According to rev-vdW-DF2//r2SCAN+rVV10, the reaction O-H* + HfCl4 → O-HfCl3* + HCl at a full inhibitor layer of butanethiol (bound by BuSH + OH* → C4H9S* + H2O; 3.8 per nm²) on hydroxylated (-111) surface of monoclinic HfO2 with terminal and bridging OH coverages of 2.3 and 2.3 nm⁻², respectively (slab cell with a surface area of 1.31 nm²) (remark: not checked against measurements; other bonds change too) has an E(separated products) − E(separated reactants) of 0.02 eV.